Calculated properties

Crystal, Symmetry, Case, Method, Remark, Result
SrMoF6, R-3, -, PBEsol+DMFT, -, largest paramagnetic-state d-shell local moment at long times 1.852 μ_B; max. d-shell μ_inst 2.077 μ_B
L21 Co2FeAl, -, "substitutional Cu impurity at the Al site, on 1 of 8 sublattice sites", DFT (PBEsol), -, cell parameter a 5.613 Å; average nearest-neighbor distance at the 8-coordinate dopant site 2.444 Å; relative variation of the volume per atom -0.738 %
Ti7MoCN3, Cm, -, DFT (r2SCAN), -, cell parameter a 9.718 Å; lattice constant b 4.194 Å; c lattice constant 8.258 Å
Ba2HoSbO6, Fm-3m, -, DFT (r2SCAN), not the ground state, calculated HOMO-LUMO gap 0.000 eV
wurtzite LiBr(10-10) slab, P63mc, 10.7 Å thick layer, DFT (PBEsol), -, CBM depth below vacuum 2.19 eV
MgHgSi2P4, I-4, "substitutional Cd impurity at the Hg site, on 1 of 5 sublattice sites", DFT (PBEsol), -, substitution energy -0.40 eV
MgIrCoAl, F-43m, -, DFT (r2SCAN), -, DOS within ~0.2 eV of E_F 0.356 states/eV per atom; average v_F 6.913 10⁵ m/s
Ba2VO4, I4/mmm, "(001) surface, 19.9 Å film", DFT (PBEsol), -, surface energy 0.36 J/m²
BeCdHgTe3(010) slab, Cm, 10.9 Å thick layer, hybrid DFT (HSE06), -, surface energy 0.18 J/m²
TaSnPtS6, Cm, -, rVV10, -, DOS within ~0.2 eV of E_F 0.379 states/eV per atom
Cd2Zn3Se5(11-20) slab, R3m, 8.2 Å thick layer, hybrid DFT (HSE06), -, CBM depth below vacuum 3.77 eV
Cs2Rb2AgAuP2, C2, -, hybrid DFT (HSE06), -, enthalpy of formation -0.40 eV per atom
Cd2Sn4Se5S, Cmmm, -, rev-vdW-DF2, -, DOS within ~0.4 eV of E_F 0.125 states/eV per atom; mixing energy relative to CdSn2S3 and CdSn2Se3 in the I4/mmm structure 4.956 meV atom⁻¹
Ti3Ge, Pm-3n, -, HISS, -, DOS within ~0.4 eV of E_F 1.091 states/eV per atom
Mo2Ga2C, P63/mmc, "substitutional Al impurity at the Mo site, x_Al = 25%", HISS, -, DOS within ~0.4 eV of E_F 0.257 states/eV per atom
Co6Ga4Sn3Ge, C2, -, PBEsol+DMFT, -, largest paramagnetic-state d-shell local moment at long times 0.289 μ_B; max. d-shell μ_inst 1.379 μ_B; m*/m_band 1.504